Q: What does scalar-relativistic r2SCAN give for the Zn + Tc system (two neutral atoms in free space) (lowest-lying state found, measured from the free-atom dissociation limit) (remark: not checked against measurements; r2SCAN's free Tc atom has a configuration that isn't the lowest in CCSD(T))?
A: The interaction energy (1 Å apart) is 132.9 eV, the interaction energy (1.1 Å apart) is 85.02 eV, the interaction energy (1.2 Å apart) is 54.67 eV, the interaction energy (1.3 Å apart) is 35.42 eV, the interaction energy (1.4 Å apart) is 23.26 eV and the interaction energy (1.5 Å apart) is 14.81 eV.

Task: estimate the scalar-relativistic r2SCAN result for the Ti + Pd system (two neutral atoms in free space) (lowest-lying state found, measured from the free-atom dissociation limit) (remark: not checked against measurements; r2SCAN's free Ti atom has a configuration that isn't the lowest in CCSD(T)).
Answer: interaction energy (1.5 Å apart) 6.584 eV, interaction energy (1.6 Å apart) 2.551 eV, interaction energy (1.8 Å apart) -1.281 eV and interaction energy (2 Å apart) -2.569 eV

Q: What does scalar-relativistic r2SCAN give for the Ne + Si system (two neutral atoms in free space) (lowest-lying state found, measured from the free-atom dissociation limit) (remark: not checked against measurements)?
A: The interaction energy (0.35 Å apart) is 941.9 eV, the interaction energy (0.4 Å apart) is 673.8 eV, the interaction energy (0.45 Å apart) is 500.6 eV, the interaction energy (0.5 Å apart) is 385.6 eV, the interaction energy (0.6 Å apart) is 248.9 eV and the interaction energy (0.7 Å apart) is 148.9 eV.

Task: estimate the scalar-relativistic PBE0 result for an isolated pair of neutral Mg and Te atoms (lowest electronic state found, relative to the separate atoms) (remark: not checked against measurements).
Answer: interaction energy (2 Å apart) 0.325 eV, interaction energy (2.2 Å apart) -1.096 eV and interaction energy (2.4 Å apart) -1.524 eV

Task: estimate the scalar-relativistic LDA result for the N + Rb system (two neutral atoms in free space) (lowest-lying state found, measured from the free-atom dissociation limit) (remark: not checked against measurements).
Answer: interaction energy (0.15 Å apart) 8677.7 eV, interaction energy (0.2 Å apart) 5025.8 eV, interaction energy (0.25 Å apart) 3249.2 eV, interaction energy (0.3 Å apart) 2177.1 eV, interaction energy (0.35 Å apart) 1490.3 eV and interaction energy (0.4 Å apart) 1049.0 eV

Q: What does scalar-relativistic LDA give for the Rb + Tc system (two neutral atoms in free space) (lowest-lying state found, measured from the free-atom dissociation limit) (remark: not checked against measurements)?
A: The interaction energy (0.3 Å apart) is 9748.1 eV, the interaction energy (0.4 Å apart) is 4619.0 eV, the interaction energy (0.45 Å apart) is 3306.9 eV, the interaction energy (0.5 Å apart) is 2356.4 eV, the interaction energy (0.6 Å apart) is 1291.7 eV and the interaction energy (0.7 Å apart) is 771.5 eV.

Q: What does scalar-relativistic LDA give for the Kr + Au system (two neutral atoms in free space) (lowest-lying state found, measured from the free-atom dissociation limit) (remark: not checked against measurements)?
A: The interaction energy (1.4 Å apart) is 39.56 eV, the interaction energy (1.5 Å apart) is 25.49 eV, the interaction energy (1.6 Å apart) is 16.29 eV, the interaction energy (1.8 Å apart) is 6.371 eV, the interaction energy (2 Å apart) is 2.244 eV and the interaction energy (2.2 Å apart) is 0.601 eV.

Q: What does scalar-relativistic MP2 give for the Na + Bi system (two neutral atoms in free space) (lowest-lying state found, measured from the free-atom dissociation limit) (remark: not checked against measurements; lacks spin-orbit coupling, which matters here)?
A: The interaction energy (2.6 Å apart) is -0.678 eV.

Q: What does scalar-relativistic r2SCAN give for the Li + Ca system (two neutral atoms in free space) (lowest-lying state found, measured from the free-atom dissociation limit) (remark: not checked against measurements)?
A: The interaction energy (0.3 Å apart) is 671.6 eV, the interaction energy (0.35 Å apart) is 470.2 eV, the interaction energy (0.4 Å apart) is 337.9 eV, the interaction energy (0.45 Å apart) is 249.5 eV, the interaction energy (0.5 Å apart) is 189.4 eV and the interaction energy (0.6 Å apart) is 118.2 eV.

Task: estimate the scalar-relativistic MP2 result for an isolated pair of neutral V and Pd atoms (lowest electronic state found, relative to the separate atoms) (remark: not checked against measurements).
Answer: interaction energy (1.3 Å apart) 22.69 eV and interaction energy (1.6 Å apart) 2.294 eV

Q: What does scalar-relativistic PBE0 give for the O + Sn system (two neutral atoms in free space) (lowest-lying state found, measured from the free-atom dissociation limit) (remark: not checked against measurements)?
A: The interaction energy (1.1 Å apart) is 37.79 eV, the interaction energy (1.2 Å apart) is 20.22 eV, the interaction energy (1.3 Å apart) is 9.057 eV, the interaction energy (1.4 Å apart) is 2.215 eV, the interaction energy (1.5 Å apart) is -1.799 eV and the interaction energy (1.6 Å apart) is -3.995 eV.

Task: estimate the scalar-relativistic PBE0 result for the Br + Pt system (two neutral atoms in free space) (lowest-lying state found, measured from the free-atom dissociation limit) (remark: not checked against measurements; lacks spin-orbit coupling, which matters here).
Answer: interaction energy (1.8 Å apart) 1.061 eV, interaction energy (2 Å apart) -2.148 eV and interaction energy (2.2 Å apart) -3.020 eV

Q: What does scalar-relativistic ωB97M-V give for the Mg + W system (two neutral atoms in free space) (lowest-lying state found, measured from the free-atom dissociation limit) (remark: not checked against measurements; lacks spin-orbit coupling, which matters here)?
A: The interaction energy (1.5 Å apart) is 15.24 eV, the interaction energy (1.6 Å apart) is 11.08 eV, the interaction energy (1.8 Å apart) is 5.514 eV, the interaction energy (2 Å apart) is 2.338 eV, the interaction energy (2.2 Å apart) is 0.659 eV and the interaction energy (2.4 Å apart) is -0.154 eV.

Q: What does scalar-relativistic CCSD(T) give for the Ir + Tl system (two neutral atoms in free space) (lowest-lying state found, measured from the free-atom dissociation limit) (remark: not checked against measurements; lacks spin-orbit coupling, which matters here)?
A: The interaction energy (2.4 Å apart) is -2.118 eV.

Task: estimate the scalar-relativistic r2SCAN result for the C + Te system (two neutral atoms in free space) (lowest-lying state found, measured from the free-atom dissociation limit) (remark: not checked against measurements).
Answer: interaction energy (1 Å apart) 60.21 eV, interaction energy (1.1 Å apart) 37.27 eV, interaction energy (1.2 Å apart) 21.49 eV, interaction energy (1.3 Å apart) 10.99 eV, interaction energy (1.4 Å apart) 4.197 eV and interaction energy (1.5 Å apart) -0.046 eV

Task: estimate the scalar-relativistic CCSD(T) result for the Ne + Kr system (two neutral atoms in free space) (lowest-lying state found, measured from the free-atom dissociation limit) (remark: the same calculation in r2SCAN missed its lab check on noble gases' repulsion below 80 eV).
Answer: interaction energy (1 Å apart) 64.76 eV, interaction energy (1.1 Å apart) 44.52 eV, interaction energy (1.2 Å apart) 31.94 eV, interaction energy (1.3 Å apart) 23.48 eV, interaction energy (1.4 Å apart) 17.31 eV and interaction energy (1.5 Å apart) 12.62 eV

Task: estimate the scalar-relativistic LDA result for an isolated pair of neutral N and I atoms (lowest electronic state found, relative to the separate atoms) (remark: not checked against measurements).
Answer: interaction energy (1.8 Å apart) -3.067 eV and interaction energy (2 Å apart) -3.247 eV

Task: estimate the scalar-relativistic r2SCAN result for the O + Ni system (two neutral atoms in free space) (lowest-lying state found, measured from the free-atom dissociation limit) (remark: not checked against measurements).
Answer: interaction energy (0.4 Å apart) 882.1 eV, interaction energy (0.45 Å apart) 609.7 eV, interaction energy (0.5 Å apart) 427.1 eV, interaction energy (0.6 Å apart) 220.6 eV, interaction energy (0.7 Å apart) 121.5 eV and interaction energy (0.8 Å apart) 69.51 eV

Q: What does scalar-relativistic r2SCAN give for the Ti + Ni system (two neutral atoms in free space) (lowest-lying state found, measured from the free-atom dissociation limit) (remark: not checked against measurements)?
A: The interaction energy (0.2 Å apart) is 11325.4 eV, the interaction energy (0.25 Å apart) is 6887.0 eV, the interaction energy (0.3 Å apart) is 4414.1 eV, the interaction energy (0.35 Å apart) is 2983.2 eV, the interaction energy (0.4 Å apart) is 2111.1 eV and the interaction energy (0.45 Å apart) is 1535.4 eV.

Q: What does scalar-relativistic r2SCAN give for the Ti + W system (two neutral atoms in free space) (lowest-lying state found, measured from the free-atom dissociation limit) (remark: not checked against measurements)?
A: The interaction energy (0.3 Å apart) is 9128.8 eV, the interaction energy (0.35 Å apart) is 6088.3 eV, the interaction energy (0.4 Å apart) is 4156.1 eV, the interaction energy (0.45 Å apart) is 2897.4 eV, the interaction energy (0.5 Å apart) is 2071.9 eV and the interaction energy (0.6 Å apart) is 1129.2 eV.

Q: What does scalar-relativistic r2SCAN give for the Re + Au system (two neutral atoms in free space) (lowest-lying state found, measured from the free-atom dissociation limit) (remark: not checked against measurements)?
A: The interaction energy (1 Å apart) is 318.3 eV.

Q: What does scalar-relativistic LDA give for an isolated pair of neutral Be and Re atoms (lowest electronic state found, relative to the separate atoms) (remark: not checked against measurements; lacks spin-orbit coupling, which matters here)?
A: The interaction energy (0.7 Å apart) is 156.4 eV, the interaction energy (0.8 Å apart) is 93.19 eV, the interaction energy (0.9 Å apart) is 56.01 eV, the interaction energy (1 Å apart) is 34.18 eV, the interaction energy (1.1 Å apart) is 20.96 eV and the interaction energy (1.2 Å apart) is 12.74 eV.

Q: What does scalar-relativistic PBE0 give for an isolated pair of neutral Ga and Se atoms (lowest electronic state found, relative to the separate atoms) (remark: not checked against measurements)?
A: The interaction energy (0.6 Å apart) is 933.9 eV, the interaction energy (0.7 Å apart) is 542.6 eV, the interaction energy (0.8 Å apart) is 304.5 eV, the interaction energy (0.9 Å apart) is 178.0 eV, the interaction energy (1 Å apart) is 108.3 eV and the interaction energy (1.1 Å apart) is 67.64 eV.

Task: estimate the scalar-relativistic CCSD(T) result for the Ca + Bi system (two neutral atoms in free space) (lowest-lying state found, measured from the free-atom dissociation limit) (remark: not checked against measurements; lacks spin-orbit coupling, which matters here).
Answer: interaction energy (1.1 Å apart) 140.3 eV, interaction energy (1.2 Å apart) 97.31 eV, interaction energy (1.3 Å apart) 67.96 eV, interaction energy (1.4 Å apart) 47.11 eV, interaction energy (1.5 Å apart) 32.75 eV and interaction energy (1.6 Å apart) 22.88 eV